MoTe2 (molybdenum ditelluride), two-dimensional structure by rSCAN => calculated smallest direct gap 1.128 eV
SnGeSiN4 (P21/m), -1% biaxial strain in the (001) plane by HSE06@PBE => calculated smallest direct gap 3.366 eV
Sn3GeSi2N8 (Pm) by PBE0@PBE => calculated smallest direct gap 3.271 eV
SrCrO4 (strontium chromate) (I41/amd), on the lattice of CaCrO4 by RPBE => calculated smallest direct gap 2.422 eV
SrMgSe2 (R-3m) by PBEsol => calculated smallest direct gap 2.225 eV
matlockite-type bismuth oxide iodide, +0.8% biaxial strain in the (001) plane by HSE06@PBE => calculated smallest direct gap 2.421 eV; vs measured: unstrained BiOI (P4/nmm): smallest direct gap 1.94 eV (298 K, optical absorption)
CuPt-type GaInAs2, +4.5% biaxial strain in the (0001) plane by PBE+D3(BJ) (remark: doubtful: the gap is so narrow that the bands may be crossed or inverted) => calculated smallest direct gap 0.255 eV; vs measured: unstrained Ga0.5In0.5As (alloy, F-43m): band gap 0.75 eV
InTe, sheet by HSE06 => calculated smallest direct gap 2.093 eV
TiSiO4 (titanium orthosilicate) (Cmmm), +1.5% biaxial strain in the (001) plane, other dimensions held by HSEsol => calculated smallest direct gap 2.587 eV
MgHF (F-43m) by HSE06@PBE => calculated smallest direct gap 5.739 eV
AlIn5P6 (Cm), -3% uniaxial strain along [001] by HSE06@PBE => calculated smallest direct gap 1.617 eV
SnSiO4 (P21/c) by PBEsol => calculated smallest direct gap 2.067 eV